{"formula": "AgIn₂PSe₂", "sg": "I4̄m2, No. 119", "case": "-0.5% equibiaxial strain in (001)", "xc": "DFT-HSE06", "strain perpendicular to the (001) plane [%]": 0.618}
{"formula": "FrCsAt₂", "sg": "P4/mmm, No. 123", "case": "+0.8% equibiaxial strain in (001)", "xc": "DFT-r2SCAN", "strain perpendicular to the (001) plane [%]": -0.426}
{"formula": "Ca₄La₄IrRu", "sg": "I4/mmm, No. 139", "case": "+0.5% equibiaxial strain in (001)", "xc": "DFT-r2SCAN", "strain perpendicular to the (001) plane [%]": -0.386}
{"formula": "KVOBr₃Cl", "sg": "P1, No. 1", "case": "-0.75% equibiaxial strain in (001)", "xc": "DFT-r2SCAN", "strain perpendicular to the (001) plane [%]": 0.370}
{"formula": "CaCoMnGe2", "sg": "I-4m2", "case": "+1.5% biaxial strain in the (001) plane", "xc": "DFT-PBEsol", "strain perpendicular to the (001) plane [%]": -1.386}
{"formula": "AgCd₂AlTe₄", "sg": "I4̄2m, No. 121", "case": "-1.5% equibiaxial strain in (001)", "xc": "DFT-HSE06", "strain perpendicular to the (001) plane [%]": 1.932}
{"formula": "Pd₄Se", "sg": "P4̄2₁c, No. 114", "case": "-3% equibiaxial strain in (001)", "xc": "DFT-r2SCAN", "strain perpendicular to the (001) plane [%]": 5.070}
{"formula": "NaLiCuPS₄", "sg": "I4̄, No. 82", "case": "-1.6% equibiaxial strain in (001)", "xc": "DFT-r2SCAN", "strain perpendicular to the (001) plane [%]": 2.913}
{"formula": "TaP", "sg": "I41md", "case": "-0.8% biaxial strain in the (001) plane", "xc": "DFT-r2SCAN", "strain perpendicular to the (001) plane [%]": 0.821}
{"formula": "Pd5SnSe2", "sg": "I4/mmm", "case": "+3% biaxial strain in the (001) plane", "xc": "r²SCAN+D3(BJ)", "strain perpendicular to the (001) plane [%]": -3.645}
{"formula": "Ba₂MgIn₃", "sg": "Cm, No. 8", "case": "+1.5% equibiaxial strain in (001)", "xc": "DFT-r2SCAN", "strain perpendicular to the (001) plane [%]": -0.804}
{"formula": "HfNb₂N", "sg": "P4/nmm, No. 129", "case": "+2% equibiaxial strain in (001)", "xc": "DFT-r2SCAN", "strain perpendicular to the (001) plane [%]": -1.876}
{"formula": "Ca₂SSe", "sg": "P4/mmm, No. 123", "case": "+1.5% equibiaxial strain in (001)", "xc": "DFT-r2SCAN", "strain perpendicular to the (001) plane [%]": -0.502}
{"formula": "chalcopyrite MgSiAs2", "sg": "I-42d", "case": "-1.5% biaxial strain in the (001) plane", "xc": "DFT-HSE06", "strain perpendicular to the (001) plane [%]": 2.060}
{"formula": "BaIrGe", "sg": "P4/nmm, No. 129", "case": "+1.5% equibiaxial strain in (001)", "xc": "DFT-PBEsol", "strain perpendicular to the (001) plane [%]": -6.562}
{"formula": "ZnTiN2", "sg": "I-42d", "case": "+1.5% biaxial strain in the (001) plane", "xc": "DFT-r2SCAN", "strain perpendicular to the (001) plane [%]": -1.937}
{"formula": "MgHgSe2", "sg": "P-4m2", "case": "+1.2% biaxial strain in the (001) plane", "xc": "DFT-r2SCAN", "strain perpendicular to the (001) plane [%]": -1.840}
{"formula": "CaCuPtSi2", "sg": "I-4m2", "case": "+1.2% biaxial strain in the (001) plane", "xc": "DFT-r2SCAN", "strain perpendicular to the (001) plane [%]": -1.075}
{"formula": "infinite-layer SrCuO₂", "sg": "P4/mmm, No. 123", "case": "-1.6% equibiaxial strain in (001)", "xc": "DFT-r2SCAN", "strain perpendicular to the (001) plane [%]": 0.885}
{"formula": "CoPd3", "sg": "P4/mmm", "case": "-1% biaxial strain in the (001) plane", "xc": "DFT-PBEsol", "strain perpendicular to the (001) plane [%]": 1.309}
{"formula": "La3AuGa2", "sg": "P4/mmm", "case": "-1.5% biaxial strain in the (001) plane", "xc": "DFT-r2SCAN", "strain perpendicular to the (001) plane [%]": 1.957}
{"formula": "Y₃Co₂Ga", "sg": "P4/mmm, No. 123", "case": "-2.25% equibiaxial strain in (001)", "xc": "DFT-r2SCAN", "strain perpendicular to the (001) plane [%]": 1.675}